Calculated properties

Task: estimate the DFT-LDA result for the (100) surface of UAsTe (space group P4/nmm) (10.2 Å film).
Answer: surface energy γ 1.18 J/m^2

Task: estimate the r2SCAN meta-GGA result for C replacing O (site 3 of 4) in Ba2LaCu3O7 (space group P4mm) (1 of 28 replaced).
Answer: electronic density of states near the Fermi level (within about 0.4 eV) 0.390 states/eV per atom

Q: What does DFT-LDA give for Ga substituting for Ge (site 2 of 3) in TiGe3O8 (space group Pmmm) (1 in 9) (remark: doubtful: it includes the strain energy of another functional's geometry)?
A: The substitutional energy is 1.26 eV.

Q: What does r2SCAN+SOC give for V substituting for Nb in NbMoRuC (space group P-6m2) (1 in 8)?
A: The electronic density of states near the Fermi level (within about 0.4 eV) is 0.598 states/eV per atom.